{"compound": "VPdAu", "space_group": "Pnma", "method": "a learned potential, at 300 K with vibrations, on a structure that the potential relaxed and DFT didn't", "volume at 300 K with vibrations by a learned potential [Å³ per atom]": 14.90}
{"compound": "LiZr₂S₄", "space_group": "Fd3̄m", "method": "r2SCAN meta-GGA", "density [g/cm³]": 3.54, "energy above competing phases [meV/atom]": 1, "cohesive energy [eV/atom]": 5.34, "states at Fermi level [per eV per atom]": 0.53}
{"compound": "ZrSiS (zirconium silicon sulfide)", "space_group": "P4/nmm", "method": "isotropic Eliashberg theory in PBEsol", "superconducting temperature by isotropic Eliashberg theory [K]": 0.0}
{"compound": "ZnBeTe₂", "space_group": "I4̄2d", "method": "r2SCAN meta-GGA", "hole mass in the heaviest direction [mₑ]": 0.48, "holes' distance to the next band at their edge [eV]": 0.01, "complexity factor of the electrons": 2.7}